Compound  Symmetry  Theory  E_f [eV per atom]
SrPdIrGe2  #119  DFT-PBEsol  -0.7